We ran PBE on LaMoSb3 [Pbcm] (on the lattice of LaCrSb3) and found that its mean distance to the nearest neighbour is 2.939 Å and its mean distance from the Mo site to its 8 nearest neighbours is 2.856 Å. When hcp copper [P6$_3$/mmc, No. 194] (uniaxially strained by +3% along [11-20], zero transverse strain) is calculated with PBE, the mean distance to the nearest neighbour is 2.579 Å, the shortest distance from Cu to its first shell of neighbours is 2.579 Å and the longest distance from Cu to its first shell of neighbours is 2.648 Å. We ran r²SCAN on ThCoSn$_4$ [Cmcm, No. 63] (using the ThCoGa$_4$ cell parameters) and found that its mean distance to the nearest neighbour is 2.531 Å and its mean distance from the Sn site to its first shell of neighbours is 2.825 Å. We ran PBEsol on ordered Hg$_{0.5}$Zn$_{0.5}$Se$_{0.5}$Te$_{0.5}$ [P2, No. 3] ((001) biaxial strain, ε$_∥$ = +3%, ε$_⊥$ = 0) and found that its mean distance to the nearest neighbour is 2.579 Å, its shortest distance from Zn to its first shell of neighbours is 2.433 Å and its longest distance from Zn to its first shell of neighbours is 2.878 Å. When Pt$_4$Ni$_4$Pd$_3$Si$_5$ [Pm, No. 6] (shear strain of +2.25% between the [010] and [001] directions) is calculated with PBEsol, the mean distance to the nearest neighbour is 2.335 Å, the shortest distance from Pd to its first shell of neighbours is 2.371 Å and the longest distance from Pd to its first shell of neighbours is 2.981 Å. We ran PBEsol on Bi$_3$Sb [Pm, No. 6] (uniaxially strained by +2.25% along [001], zero transverse strain) and found that its mean distance to the nearest neighbour is 3.016 Å, its shortest distance from Sb to its first shell of neighbours is 2.987 Å and its longest distance from Sb to its first shell of neighbours is 3.015 Å. We ran PBE on AlGaNP [Pm, No. 6] (shear strain of +2.25% between the [001] and [100] directions) and found that its mean distance to the nearest neighbour is 2.060 Å, its shortest distance from Ga to its first shell of neighbours is 1.992 Å and its longest distance from Ga to its first shell of neighbours is 2.365 Å. We ran PBE on orthorhombic sodium tantalate [Pnma, No. 62] (uniaxially strained by +2% along [001], zero transverse strain) and found that its mean distance to the nearest neighbour is 2.100 Å, its shortest distance from Ta to its first shell of neighbours is 1.994 Å and its longest distance from Ta to its first shell of neighbours is 2.009 Å. When a sheet of niobium ditelluride (using the MoTe$_2$ cell parameters) is calculated with PBE, the mean distance to the nearest neighbour is 2.799 Å, the height between the outermost atoms is 3.820 Å and the mean distance from the Nb site to its 6 nearest neighbours is 2.799 Å. We ran PBE on ScNb$_3$Al$_{12}$ [P4mm, No. 99] (using the ScHf$_3$Al$_{12}$ cell parameters) and found that its mean distance to the nearest neighbour is 2.836 Å and its mean distance from the Nb site to its 12 nearest neighbours is 2.896 Å. When Ga3PAsSb [P3m1] (on the lattice of In3PAsSb) is calculated with PBEsol, the mean distance to the nearest neighbour is 2.598 Å and the mean distance from the Ga site to its 4 nearest neighbours is 2.672 Å. We ran r2SCAN+D3(BJ) on In3SbTe6 [R3m] (on the lattice of Bi3SbTe6) and found that its mean distance to the nearest neighbour is 2.986 Å and its mean distance from the In site to its 6 nearest neighbours is 3.054 Å. When a sheet of TaWSe$_4$ is calculated with PBEsol, the mean distance to the nearest neighbour is 2.542 Å, the height between the outermost atoms is 3.385 Å, the lattice constant a is 3.354 Å, the lattice constant b is 5.813 Å and the mean distance from the Se site to its 3 nearest neighbours is 2.555 Å. When TiNbCo$_6$ [P4/mmm, No. 123] (uniaxially strained by +2% along [001], zero transverse strain) is calculated with PBEsol, the mean distance to the nearest neighbour is 2.515 Å, the shortest distance from Ti to its first shell of neighbours is 2.515 Å and the longest distance from Ti to its first shell of neighbours is 2.518 Å. We ran PBE+D3(BJ) on TiSSe [P-6m2, No. 187] (using the MoSSe cell parameters) and found that its mean distance to the nearest neighbour is 2.444 Å and its mean distance from the Ti site to its 6 nearest neighbours is 2.459 Å. We ran PBEsol on Hf3Co3Ge2Si [P-6] (on the lattice of Ti3Co3Ge2Si) and found that its mean distance to the nearest neighbour is 2.412 Å and its mean distance from the Hf site to its 15 nearest neighbours is 2.836 Å. We ran PBEsol on Sb$_5$GaN$_4$As$_2$ [P31m, No. 157] (using the In$_5$GaN$_4$As$_2$ cell parameters) and found that its mean distance to the nearest neighbour is 2.189 Å and its mean distance from the Sb site to its first shell of neighbours is 2.316 Å. When ordered PtGe$_{0.5}$Si$_{0.5}$ [Pmc2$_1$, No. 26] (shear strain of +1.12% between the [001] and [100] directions) is calculated with PBEsol, the mean distance to the nearest neighbour is 2.434 Å, the shortest distance from Ge to its first shell of neighbours is 2.492 Å and the longest distance from Ge to its first shell of neighbours is 2.956 Å. We ran PBEsol on KYHf$_2$O$_6$ [Amm2, No. 38] (using the KLaHf$_2$O$_6$ cell parameters) and found that its mean distance to the nearest neighbour is 2.137 Å and its mean distance from the Y site to its 11 nearest neighbours is 2.750 Å. When a sheet of zirconium disulfide (isotropic in-plane strain of -1.5%) is calculated with r²SCAN, the mean distance to the nearest neighbour is 2.558 Å, the height between the outermost atoms is 2.923 Å, the shortest distance from Zr to its first shell of neighbours is 2.558 Å and the longest distance from Zr to its first shell of neighbours is 2.558 Å. When Ir$_3$Al [Pm-3m, No. 221] (using the Ir$_3$In cell parameters) is calculated with r²SCAN, the mean distance to the nearest neighbour is 2.801 Å and the mean distance from the Al site to its 12 nearest neighbours is 2.801 Å. We ran PBEsol on Ga2CS [P3m1] (+1.2% biaxial strain in the (10-10) plane) (remark: doubtful) and found that its mean distance to the nearest neighbour is 2.093 Å, its shortest distance from Ga to its first shell of neighbours is 1.982 Å and its longest distance from Ga to its first shell of neighbours is 2.061 Å. When Zr$_3$Si [P4$_2$/n, No. 86] (using the Ta$_3$Si cell parameters) is calculated with r²SCAN, the mean distance to the nearest neighbour is 2.592 Å and the mean distance from the Zr site to its first shell of neighbours is 2.964 Å. We ran PBE on RbCd$_4$As$_3$ [R-3m, No. 166] ((0001) biaxial strain, ε$_∥$ = +2%, ε$_⊥$ = 0) and found that its mean distance to the nearest neighbour is 2.847 Å, its shortest distance from As to its first shell of neighbours is 2.682 Å and its longest distance from As to its first shell of neighbours is 3.233 Å. We ran PBEsol on CsI [Fm-3m] (+3% biaxial strain in the (111) plane, other dimensions held) and found that its mean distance to the nearest neighbour is 3.893 Å, its shortest distance from Cs to its first shell of neighbours is 3.893 Å and its longest distance from Cs to its first shell of neighbours is 3.893 Å. We ran PBEsol on CdSnPAs [R3m] (-2.4% uniaxial strain along [0001], other dimensions held) and found that its mean distance to the nearest neighbour is 2.543 Å, its shortest distance from P to its first shell of neighbours is 2.565 Å and its longest distance from P to its first shell of neighbours is 2.632 Å. We ran r²SCAN on MgPbZn$_2$Te$_4$ [P-4m2, No. 115] (using the MgCdZn$_2$Te$_4$ cell parameters) and found that its mean distance to the nearest neighbour is 2.677 Å and its mean distance from the Pb site to its 4 nearest neighbours is 3.047 Å. We ran PBE on Sc$_2$LuAlO$_6$ [R3, No. 146] (using the Ga$_2$LuAlO$_6$ cell parameters) and found that its mean distance to the nearest neighbour is 1.946 Å and its mean distance from the Sc site to its 6 nearest neighbours is 2.091 Å. We ran PBE on NbRu [Pm-3m, No. 221] (using the HfRu cell parameters) and found that its mean distance to the nearest neighbour is 2.808 Å and its mean distance from the Nb site to its 8 nearest neighbours is 2.808 Å. When LaCd [Pm-3m] (on the lattice of LaZn) is calculated with PBEsol, the mean distance to the nearest neighbour is 3.194 Å and the mean distance from the Cd site to its 8 nearest neighbours is 3.194 Å. We ran PBEsol on TaNi [Pm-3m] (on the lattice of TaRu) and found that its mean distance to the nearest neighbour is 2.721 Å and its mean distance from the Ni site to its 8 nearest neighbours is 2.721 Å. When zinc oxide [F-43m, No. 216] (shear strain of +3.6% between the [001] and [110] directions) is calculated with PBEsol, the mean distance to the nearest neighbour is 1.970 Å, the shortest distance from Zn to its first shell of neighbours is 1.970 Å and the longest distance from Zn to its first shell of neighbours is 1.972 Å.